Simulation summary

[r2SCAN] Ca3Zn2In (Cmmm): reflectivity (450 nm) = 58 %, reflectivity (550 nm) = 55 %, reflectivity (633 nm) = 53 %, reflectivity (650 nm) = 54 %
[r2SCAN] BaMgSn6 (P4/mmm): reflectivity (450 nm) = 58 %, reflectivity (550 nm) = 61 %, reflectivity (633 nm) = 59 %, reflectivity (650 nm) = 60 %
[r2SCAN] Ba3MgTe2O9 (P-3m1): reflectivity (450 nm) = 10 %, reflectivity (550 nm) = 7 %, reflectivity (633 nm) = 11 %, reflectivity (650 nm) = 15 %
[r2SCAN] Ti2V2C3 (C2/m): reflectivity (450 nm) = 44 %, reflectivity (550 nm) = 47 %, reflectivity (633 nm) = 51 %, reflectivity (650 nm) = 52 %
[r2SCAN] La4Sc (I4/mmm): reflectivity (450 nm) = 67 %, reflectivity (550 nm) = 64 %, reflectivity (633 nm) = 66 %, reflectivity (650 nm) = 67 %
[r2SCAN] NbNi4Pd (F-43m): reflectivity (450 nm) = 64 %, reflectivity (550 nm) = 60 %, reflectivity (633 nm) = 64 %, reflectivity (650 nm) = 65 %
[r2SCAN] Sc3WC3 (Cmcm): reflectivity (450 nm) = 36 %, reflectivity (550 nm) = 40 %, reflectivity (633 nm) = 42 %, reflectivity (650 nm) = 43 %
[r2SCAN] NbNi3Zn2 (P4/mmm): reflectivity (450 nm) = 50 %, reflectivity (550 nm) = 55 %, reflectivity (633 nm) = 63 %, reflectivity (650 nm) = 64 %
[r2SCAN] CuZrSnS4 (Imma): reflectivity (450 nm) = 31 %, reflectivity (550 nm) = 31 %, reflectivity (633 nm) = 30 %, reflectivity (650 nm) = 31 %
[r2SCAN] Y3MgAg2 (P4/mmm): reflectivity (450 nm) = 45 %, reflectivity (550 nm) = 49 %, reflectivity (633 nm) = 52 %, reflectivity (650 nm) = 52 %
[r2SCAN] Cu2Ga2Al (Pmmn): reflectivity (450 nm) = 71 %, reflectivity (550 nm) = 68 %, reflectivity (633 nm) = 67 %, reflectivity (650 nm) = 67 %
[r2SCAN] VMnB4 (P6/mmm): reflectivity (450 nm) = 51 %, reflectivity (550 nm) = 50 %, reflectivity (633 nm) = 53 %, reflectivity (650 nm) = 54 %
[r2SCAN] La9Al3O2 (P-3m1): reflectivity (450 nm) = 60 %, reflectivity (550 nm) = 59 %, reflectivity (633 nm) = 64 %, reflectivity (650 nm) = 65 %
[r2SCAN] MgHf2ZrIr4 (R-3m): reflectivity (450 nm) = 39 %, reflectivity (550 nm) = 39 %, reflectivity (633 nm) = 47 %, reflectivity (650 nm) = 48 %
[r2SCAN] LaSc3Co (Pm-3m): reflectivity (450 nm) = 60 %, reflectivity (550 nm) = 54 %, reflectivity (633 nm) = 52 %, reflectivity (650 nm) = 51 %
[r2SCAN] Ca2MgZn6 (P-3m1): reflectivity (450 nm) = 72 %, reflectivity (550 nm) = 81 %, reflectivity (633 nm) = 83 %, reflectivity (650 nm) = 83 %